DFT results

CoIrGe (#129) by DFT-LDA → N(E) within ~0.4 eV of EF 1.172 states/eV per atom, spin polarisation in the vicinity of the Fermi level -30.15 %, largest local magnetic moment (spin contribution) 0.869 μ_B
Ru3WTi4 (#123) by HSE06 hybrid DFT → N(E) within ~0.4 eV of EF 0.393 states/eV per atom, isotropic shear modulus μ (Hill approximation) 110.1 GPa, E_VRH 285.2 GPa, C11 407.7 GPa, C12 165.7 GPa, C13 136.6 GPa
VHfSe4 (#164), 1 + 1 superlattice by MGGAC → magnetic moment 0.18 μ_B/atom
Al2Pt2NiTi (#38) by PET-OMat-S (machine-learned potential) → volume 14.4 A^3/atom
In2Mg4CaSrO2 (#123), 2 + 2 superlattice by MACE-MPA-0 (machine-learned potential) → volume 20.1 A^3/atom
InAg2 (#63) by HSE06 hybrid DFT → theoretical bandgap 0.00 eV
ErPS4 (#141) by DFT (PBEsol) → E_f -0.91 eV per atom
NbSe2H (#160) by rVV10 → E_f -0.71 eV per atom
Zr2Sn2S5Se2Te (P3m1), 4 + 4 superlattice by BEEF-vdW (remark: doubtful: it includes the strain energy of another functional's geometry) → E_f -0.88 eV per atom
Ba2CPNBr2 (#8) by r2SCAN meta-GGA → volume 30.7 A^3/atom
Au2InSn (P-6m2), 1 + 1 superlattice by HSE06 hybrid DFT → E_f -0.20 eV per atom
PtNiCo2La2 (#51), 1 + 1 superlattice by r2SCAN meta-GGA → magnetic moment 0.35 μ_B/atom
RhIrCr2Nb4 (#123), 1 + 1 superlattice by LAK → theoretical bandgap 0.00 eV
GaFe2 (#164) by DFT (PBEsol) → E_f -0.14 eV per atom
PtCoMgSi2 (#38), 2 + 2 superlattice by r2SCAN meta-GGA → N(E) within ~0.4 eV of EF 0.457 states/eV per atom
Cu3NiPt4 (#123) by r2SCAN meta-GGA → N(E) within ~0.4 eV of EF 0.781 states/eV per atom, spin polarisation in the vicinity of the Fermi level -25.53 %, largest local magnetic moment (spin contribution) 1.121 μ_B, μ_orb of the most magnetic element 0.065 μ_B